Calculated properties

Within r2SCAN+D4, ordered Mg₀.₂₅Cd₀.₇₅O (space group Cmmm, #65) (Cmmm-type ordering) is found to have a theoretical band gap of 0.53 eV.
Within DFT (PBEsol), Au₂Nb₃Ti₃ (space group R32, #155) is found to have a volume of 16.6 Å³/atom.